| Compound | Symmetry | Theory | Result |
|---|---|---|---|
| NiBa2O2F2 | I4/mmm, tetragonal | r²SCAN | mass density 5.780 g cm⁻³; nearest-neighbor distance averaged over all atoms 2.356 angstrom; unit-cell parameter a 4.024 angstrom; lattice parameter c 14.31 angstrom; mean Ni-site bond distance (CN = 4) 2.012 angstrom |
| In12C2P3N | P1, triclinic | v2-sregTM | density of electronic states g(E) within roughly 0.4 eV on either side of the Fermi level 0.263 states/eV per atom |